{"formula": "OsGe", "sg": "P2₁3, no. 198", "xc": "PBEsol", "energy of formation [eV/atom]": 0.07}
{"formula": "MgSc₃Ni₂", "sg": "P4/mmm, no. 123", "xc": "r2SCAN", "energy of formation [eV/atom]": -0.35}